DFT results

HfSn2PtS8 (C2/m) | DFT-HSE06 | calculated widest gap near the Fermi level: 1.591 eV | calculated gap between filled and empty levels: 1.591 eV
Sr6RhGa2(10-10) surface (P-62m), 22.9 Å film | BEEF-vdW | density of states within about 0.2 eV of the Fermi level: 0.750 states/eV per atom
Mg3Cd4S6Se (Cm), arsenic atom occupying a sulfur lattice site (AsS) (site 2 of 6), 1 in 12 | BLYP | net spin moment of the cell: 1.003 μB | largest spin moment on one atom: 0.308 μB
Ca4TiN4 (P-1), tantalum atom occupying a titanium lattice site (TaTi), 1 in 4 | optB88-vdW (remark: doubtful) | net spin moment of the cell: 0.039 μB | largest spin moment on one atom: 0.006 μB
NbMoPt4 (Pmmm) | r2SCAN-L | volume: 15.7 Å³/atom
Y4Se3O2 (C2/m), S substituting for Se (6-fold site), 1 in 9 | DFT-r2SCAN | lattice constant a: 12.66 Å | lattice constant b: 3.871 Å | lattice constant c: 8.753 Å | mean distance from the doped site to its 6 nearest neighbours: 2.767 Å | change in volume per atom: -0.749 %
A15 Mo3Si, platinum atom occupying a silicon lattice site (PtSi), 1 in 8 | DFT-PBEsol | density of states within about 0.4 eV of the Fermi level: 0.502 states/eV per atom
Mg2CdHgSe4(11-20) surface (P3m1), 4.3 Å film | HSEsol | ionization potential: 6.56 eV
ZrV2O7 (Pa-3), titanium atom occupying a zirconium lattice site (Ti_Zr), 1 in 4 | DFT-r2SCAN | calculated widest gap near the Fermi level: 2.719 eV | calculated gap between filled and empty levels: 2.719 eV [experiment: undoped ZrV2O7 (Pa-3): optical gap 2.05 eV (ceramic, 298 K, UV-vis absorption)]
SrMg4 (I4/m), (100) surface, 10.8 Å film | DFT-HSE06 (remark: doubtful: the cells may differ in a second way, such as a distortion that only some of them made, so their differences needn't come from the stated change) | density of states within about 0.2 eV of the Fermi level: 0.523 states/eV per atom
SrLa2 (P-3m1) | DFT-PBEsol | density of states within about 0.2 eV of the Fermi level: 1.569 states/eV per atom | mean Fermi velocity: 2.038 10⁵ m/s | shear modulus (Hill average): 10.74 GPa | Young's modulus (Hill average): 27.49 GPa | elastic constant C11: 41.69 GPa | elastic constant C12: 16.15 GPa
VMo4Si3 (I4/mcm), (101) surface, 10.7 Å film | DFT (LDA) | density of states within about 0.2 eV of the Fermi level: 0.841 states/eV per atom
Ge4Se7O (P1) | DFT-PBEsol | volume: 25.6 Å³/atom
Li2CrO2F (P-3m1), zinc atom occupying a lithium lattice site (ZnLi), 1 in 8 | DFT-r2SCAN (remark: not the ground state) | net spin moment of the cell: 11 μB | largest spin moment on one atom: 2.400 μB
Zr3TiCo2Ge2 (Pm) | PET-OMat-S (machine-learned potential) (remark: doubtful: the cell and its end members may not have kept one structure) | energy of mixing from Zr2CoGe and Ti2CoGe in the Pmc21 structure: 10.97 meV/atom
Nb2VSe4(010) surface (C2/m), 8.6 Å film | DFT-PBEsol (remark: not the ground state) | magnetic moment: 0.37 μB/atom
BaAuGe, (11-20) film, about 9 Å thick (on the ordered crystal's own axes) | rVV10 | work function: 3.41 eV
MgIn2Se4 (Fd-3m), neutral In-on-Mg antisite, 28-atom cell, from the pure elements | PET-MAD-S 1.6+D3(BJ) (machine-learned potential) | formation energy: 1.74 eV
TiNbZn4 (F-43m), neutral Nb vacancy, 24-atom cell, from the pure elements | DFT-r2SCAN | formation energy: 1.74 eV
Sc3P2(010) surface (Pnma), 7.5 Å film | DFT-PBEsol | work function: 3.46 eV
ScZrIn(100) surface (I4mm), 4.9 Å film | DFT (LDA) | density of states within about 0.2 eV of the Fermi level: 1.418 states/eV per atom
Mn2GeS4 (Fd-3m), neutral germanium on the manganese site (GeMn), 28-atom cell | v2-sregTM | density of states within about 0.4 eV of the Fermi level: 0.345 states/eV per atom | spin polarisation near the Fermi level: 50.34 % | net spin moment of the cell: 33.2 μB | largest spin moment on one atom: 4.218 μB
MgCdO2(010) surface (Pmmn), 6.7 Å film | DFT-PBEsol | surface energy: 0.74 J/m2
Mg14CrGa (P-6m2), neutral magnesium-site vacancy (VMg) (next to 2 Ga and 10 Mg), 32-atom cell | PBEsol+DMFT | largest lasting moment of a d shell in the paramagnet: 4.088 μB | largest instantaneous moment of a d shell: 4.177 μB